DFT results

[hybrid DFT (HSE06)] monoclinic Ba6Bi2AsP (P2_1/c): calculated E_gap = 1.2 eV
[r2SCAN+U] orthorhombic MnCr2AsO8 (Cmmm): Mn 3d orbital occupancy per atom = 4.8, mean energy of the filled manganese 3d states measured from the Fermi level = -4.85 eV, Cr 3d orbital occupancy per atom = 4.0, mean energy of the filled chromium 3d states measured from the Fermi level = -2.97 eV, As 4s orbital occupancy per atom = 0.6, mean energy of the filled arsenic 4s states measured from the Fermi level = -10.72 eV